Calculated properties

Sr3Ca3GeO8 in C2/m; SevenNet-0+D3(BJ) (machine-learned potential); incompressibility 98 GPa
GeSn2C3 in P3m1; DFT-PBEsol; incompressibility 147 GPa
Zr4In2BO in P-3m1; DFT-PBEsol; incompressibility 116 GPa
Cd2Zn2S3Se in R3m; DFT (LDA); incompressibility 70 GPa
YAlWS6 in P312; PET-MAD-S 1.6 (machine-learned potential); incompressibility 79 GPa
OsPdBi in F-43m; PET-OMat-S (machine-learned potential); incompressibility 131 GPa
Au2Al2SSe3 in C2; rVV10+U; incompressibility 39 GPa
Sc6GaN7 in R-3; DFT-PBEsol; incompressibility 212 GPa
CoPdNi2N in P4/mmm; DFT-PBEsol (remark: not the ground state); incompressibility 240 GPa
NaRhS2 in R-3m; PET-MAD-S 1.6 (machine-learned potential); incompressibility 72 GPa
Ra2SrCaBr8 in C2/m; DFT-PBEsol; incompressibility 29 GPa
iron diarsenide in Pnnm, pressure: 8 GPa; DFT-r2SCAN; incompressibility 188 GPa